According to hybrid DFT (HSE06), an Al vacancy near the SiO2/Al0.25Ga0.75N interface, polar faces of Al0.25Ga0.75N (d = 5.8 Å from interface 1 on the Al0.25Ga0.75N side, metal-polar Al0.25Ga0.75N (0001) contacting SiO2, 4×N coordination) (remark: one site in one model; not converged with the cell's size; an unsure charge correction; this method missed its lab check) has a transition level above valence band of Al0.25Ga0.75N (-2/-3) of 2.29 eV, a transition level below conduction band of Al0.25Ga0.75N (-2/-3) of 1.43 eV, a transition level above valence band of amorphous SiO2 (-2/-3) of 3.18 eV and a transition level below conduction band of amorphous SiO2 (-2/-3) of 4.29 eV.